Crystal & Symmetry & Method & Bulk modulus [GPa] \\
\hline
hexagonal Hf₂TaMn₃ & P6₃/mmc & r2SCAN & 108 \\
monoclinic FeNi₆Pd₂ & C2/m & r2SCAN & 203 \\
tetragonal Sc₄Ag₃Sn & P4/mmm & r2SCAN & 86 \\
monoclinic P₂S₇ & P2₁/c & r2SCAN+rVV10 & 12 \\